substitutional copper (Cu_Ga) with additional hydrogen near the a-Al₂O₃/a-InGaZnO₄ heterointerface, 1.9 Å into the amorphous InGaZnO4 from interface 1; hybrid DFT (HSE06) (remark: one site in one model; a metastable level; the glass itself may hold the carrier; this method missed its lab check); (+1/0) charge transition level above the VBM of amorphous InGaZnO₄ 0.91 eV
the aqueous equilibrium [Ti(H2O)7]⁴⁺ + Cl⁻ ⇌ [TiCl(H2O)5]³⁺ + 2 H2O; r2SCAN-D4/SMD//B3LYP-D4 with no outer waters (remark: the same calculation in ωB97M-V/SMD missed its lab check; the method's mean absolute error on like measurements is 8.8 log units); decadic logarithm of the complexation constant at 25 °C 17.2
free pair of neutral palladium and xenon atoms, lowest electronic state found, head-on collision, by centre-of-mass energy; scalar-relativistic Hartree-Fock (remark: not checked against measurements); r_min at 1 eV 2.308 Å; r_min at 3 eV 2.058 Å; r_min at 10 eV 1.781 Å; r_min at 30 eV 1.520 Å; r_min at 100 eV 1.237 Å; r_min at 300 eV 0.992 Å
alpha-quartz GeO2 (P3121), N on O's site, charge +1, spin 1, about C1 symmetry, nucleus: Ge with 3 O at 1.71 to 1.73 Å and 1 N at 1.93 Å, 1.93 Å from the atom with the most spin; DD-PBE0 on HSE06 geometries (remark: a lower, rearranged state exists); C_Q(⁷³Ge) -60.4 MHz; Voronoi atomic spin population ρ -0.005 electrons